DFT results

amorphous HfO2 with 6.7 OH/nm², reaction acetone → C3H5O* + H* (as an enolate), 10 Pa gas pressure, 1.19 nm² cell by transition-state theory on optB88-vdW//r²SCAN+rVV10 (remark: r2SCAN+rVV10 missed its lab check on sticking probabilities; a by-product's leaving isn't counted; one patch of a glass that a learned potential made; the product can fall back, so it assumes a further step that takes 1 s; with estimated vibrations) => lg(r_net / s⁻¹) per site, competing pathways excluded, T = 150 °C -9.9, lg(r_net / s⁻¹) per site, competing pathways excluded, T = 250 °C -10.9, lg(r_net / s⁻¹) per site, competing pathways excluded, T = 350 °C -11.6, lg(r_net / s⁻¹) per site, competing pathways excluded, T = 450 °C -12.1